First-principles data

Y4NiCu3 (Pm)
functional: r²SCAN
unscreened Drude plasma frequency ħω_p: 2.88 eV
minimum Drude plasma frequency over polarization directions: 2.77 eV
lowest plasmon energy: 12.79 eV
Q_LSP (−ε′/ε″) at 633 nm: 0.38
solar absorptance of an opaque sample: 39 %
daylight transmittance of a 10 nm film: 32 %

ZrAuSb2 (Amm2)
functional: r²SCAN
Im ε_inter at ħω = 3 eV: 14
Im ε_inter at ħω = 5 eV: 9.2

K2NaAlP2 (Ibam)
functional: r2SCAN+rVV10
K/G: 1.59
longitudinal elastic wave velocity (vl): 5.08 km/s
shear sound velocity: 2.97 km/s
average sound velocity: 3.29 km/s
Debye characteristic temperature: 336 K
minimum lattice thermal conductivity: 0.72 W/mK

Bi2Si3O9 (P63/m)
functional: r²SCAN
per-atom electron population of the occupied O(2p) states: 5.1
barycentre of the filled part of the O 2p band referenced to the valence band edge Ev: -2.98 eV

Dion–Jacobson perovskite RbSr2Nb3O10
functional: r²SCAN
K0: 100 GPa

Ba2IrGa6 (P-3m1)
functional: r²SCAN
resistivity–mean free path product along the worst axis: 26.5 ×10⁻¹⁶ Ω m²

CaLa4Y3Te8 (R-3m)
functional: r2SCAN+rVV10
Im ε_inter at ħω = 0.5 eV: 14
Im ε_inter at ħω = 0.75 eV: 3.9
Im ε_inter at ħω = 1 eV: 2.3
Im ε_inter at ħω = 1.25 eV: 2.0
Im ε_inter at ħω = 1.5 eV: 2.6
Im ε_inter at ħω = 2 eV: 3.0

LiPa2O5 (C2/c)
functional: r²SCAN
theoretical band gap in the semiconducting spin channel: 3.74 eV

ordered Ba0.5Ca0.5O2 (P-1)
functional: r²SCAN
second-order elastic constant C44: 35.4 GPa
second-order elastic constant C55: 34.5 GPa
second-order elastic constant C66: 50.7 GPa
second-order elastic constant C14: -4.2 GPa
second-order elastic constant C15: -0.9 GPa
second-order elastic constant C16: -7.9 GPa

Cs2MgFe(CN)6 (Fm-3m)
functional: r²SCAN
K0: 55 GPa

V2Te2O9 (P21/c)
functional: r2SCAN shifted to the HSE06 gap
lowest photon energy with direct absorption coefficient α_dir ≥ 1 μm⁻¹: 3.32 eV
theoretical optical absorption onset relative to Eg: 0.08 eV
lowest photon energy with direct absorption coefficient α_dir ≥ 10 μm⁻¹: 3.56 eV
direct optical absorption coefficient α at λ = 589 nm: 0.00 per μm
ideal solar conversion efficiency of a 0.5 micron thick PV cell without phonon-assisted absorption: 2.1 %

MgIn2Sn6 (C2/m)
functional: r²SCAN
reflectivity (450 nm): 59 %
reflectivity (550 nm): 49 %
reflectivity (633 nm): 46 %
reflectivity (650 nm): 46 %

La4PTe3 (Cmmm)
functional: r2SCAN+rVV10
centroid of the occupied Te 5s PDOS (EF = 0): -12.01 eV
per-atom electron population of the occupied Te(5p) states: 4.4
centroid of the occupied Te 5p PDOS (EF = 0): -3.77 eV

NaYGe2O6 (C2/c)
functional: r²SCAN
hole effective mass mh* at 20° to the [10−1] axis: 4.9 m₀
b-axis hole effective mass: 6.5 m₀
hole effective mass mh* at 14° to the [101] axis: 21 m₀

Zr4Nb2Ga3C3 (C2/c)
functional: r²SCAN
second-order elastic constant C46: -0.3 GPa

BaCuBi (P-6m2)
functional: HSE06
theoretical VBM–CBM gap: 0.15 eV

NbWB (Cmcm)
functional: r²SCAN
K0: 292 GPa

Rh5Ge7 (I4mm)
functional: r²SCAN
rhodium 4d density of states at the Fermi energy per eV per rhodium atom: 0.46
germanium 4s density of states at the Fermi energy per eV per germanium atom: 0.084
germanium 4p density of states at the Fermi energy per eV per germanium atom: 0.30

V3W4Mo (P4/mmm)
functional: r²SCAN
DOS(EF): 0.53 per eV per atom

La2NiFeO6 (C2/m)
functional: r2SCAN+U
Vzz at the La nucleus: -9.30 ×10²¹ V/m²
asymmetry parameter of the electric field gradient at La: 0.75
modulus of the lanthanum nuclear quadrupole coupling e²Qq/h: 46.3 MHz
highest pure quadrupole resonance frequency of lanthanum: 9.33 MHz
Vzz at the Fe nucleus: -0.51 ×10²¹ V/m²
asymmetry parameter of the electric field gradient at Fe: 0.30

Ti6CO3N2 (C2/m)
functional: r²SCAN
average partial charge on titanium by Bader partitioning: 1.72 e
average partial charge on carbon by Bader partitioning: -2.06 e
average partial charge on oxygen by Bader partitioning: -1.47 e
average partial charge on nitrogen by Bader partitioning: -1.91 e

NaBaFe2F9 (P21/c)
functional: r2SCAN+U
net spin moment: 0.00 μB per atom

KMgCl3 (Pnma)
functional: r²SCAN
pressure derivative of the band gap: 186 meV/GPa
theoretical bandgap volume deformation potential αV: -6.54 eV
theoretical hydrostatic deformation potential of the lowest direct gap (dE/d ln V): -6.55 eV
bulk modulus (K): 35.2 GPa

Ba2NiPtO6 (Fm-3m)
functional: r2SCAN+U
remark: metallic, and in good metals electrons carry most of the heat
K/G: 1.96
longitudinal elastic wave velocity (vl): 5.44 km/s
shear sound velocity: 3.00 km/s
average sound velocity: 3.34 km/s
Debye characteristic temperature: 422 K
minimum lattice thermal conductivity: 1.1 W/mK